Computed values

[r2SCAN+U] HfV3O9 (space group Ama2, #40): volume = 18.9 Å³/atom
[r2SCAN meta-GGA] Sc6Te2Se (space group C2/m), (310) surface: work function = 3.34 eV
[HSE06 hybrid DFT] Zn2GaCr3Se8 (space group R-3m, #166): volume = 21.2 Å³/atom
[r2SCAN meta-GGA] BeGeN2 (space group Pna21, #33), (120) facet: surface energy = 2.09 J/m2
[r2SCAN meta-GGA] V2Ru3In (space group P-3m1, #164), (11-20) facet: work function = 4.65 eV
[r2SCAN meta-GGA] Zn2PN3 (space group Cmc21): density = 5.40 g/cm³, energy above competing phases = -202 meV/atom, cohesive energy = 4.00 eV/atom
[BEEF-vdW] YPd4Al8 (space group I4/mmm, #139): formation energy = -0.69 eV/atom
[r2SCAN meta-GGA] HfNb5C6 (space group C2/m): shear modulus = 211 GPa, Young's modulus = 513 GPa
[r2SCAN+rVV10] InTe5 (space group Cm): net magnetic moment = 0.00 μB/atom
[r2SCAN+rVV10] aluminum thiophosphate (space group P-42c, #112): binding energy of chains = 119 meV/Å
[r2SCAN meta-GGA] Pd3Au2Bi (space group P-3m1, #164): net magnetic moment = 0.00 μB/atom
[r2SCAN meta-GGA] Y2RuGe2 (space group C2/m, #12) (remark: the magnetic order is undecided): net magnetic moment = 0.04 μB/atom
[r2SCAN+U] BaTa2V2O11 (space group R-3m, #166): volume = 15.7 Å³/atom
[r2SCAN+rVV10] RbKS (space group F-43m, #216): net magnetic moment = 0.00 μB/atom
[r2SCAN meta-GGA] Y3Ni3Ga8 (space group Immm, #71), (100) facet, NM calculation: work function = 4.06 eV
[r2SCAN meta-GGA] CaCuBi (space group F-43m): bulk modulus = 54 GPa